DFT results

La4 Ni3 Os1 (#25) / DFT-r2SCAN / volumetric mass density 8.28 g/cm^3 / energy relative to competing phases 53 meV per atom / cohesive energy of the solid 4.91 eV atom⁻¹ / D(EF) 0.78 per eV per atom
Cd1 Mg3 Se4 (#215) / r2SCAN+rVV10 / theoretical energy gap 2.6 eV
YSiTe3 (R-3) / DFT-r2SCAN / shear modulus 11 GPa / Young's modulus of elasticity 27 GPa
Cu3 O12 Pt2 Ta2 (100) (#201) / r2SCAN+U / surface formation energy 1.4 J m⁻²
Tc3 Ti1 V2 (#65) / DFT-r2SCAN / theoretical energy gap 0.0 eV
Mg2 Ru1 Ta1 (#129) / r2SCAN, for its lowest face / surface formation energy per unit area 0.72 J m⁻² / work function Φ 3.31 eV
Al3 As5 Cd1 Pb1 (#1) / DFT-r2SCAN / volumetric mass density 5.08 g/cm^3 / cohesive energy of the solid 3.29 eV atom⁻¹
Cd1 Cu8 Mg7 P8 (#115) / the study of doping limits (r2SCAN, against HSE06's band edges) / upper limit of the Fermi level under n-type doping, measured down from the CBM 1.06 eV / p-type dopability limit above the valence band edge 0.30 eV
Al2 Be1 Si3 Th1 Y1 (0001) (#156) / DFT (LDA) / surface formation energy 1.1 J m⁻²
Sc2Ni12Ge7 (P-6), (10-10) surface, no spin / DFT-r2SCAN / surface formation energy 1.6 J m⁻²
O7 Te1 V2 (#19) / DFT-r2SCAN / shear modulus 14 GPa / Young's modulus of elasticity 31 GPa
Bi2 Ca1 O4 (#135) / DFT-HSE06 / theoretical energy gap 3.8 eV
Cd1 Hg1 O2 (#166) / DFT-HSE06 / theoretical minimum direct energy gap 2.02 eV / volumetric mass density 8.61 g/cm^3 / energy relative to competing phases -26 meV per atom
KNO3 (Pmmn), (201) surface / r2SCAN+rVV10 / surface formation energy 0.3 J m⁻²
Au8 Pd1 Rh6 Ru9 (#157) / DFT-r2SCAN / atomic volume 15 Å³/atom
O4 Ru1 Sr1 (#141) / DFT-r2SCAN / net magnetic moment μ 0.0 Bohr magnetons per atom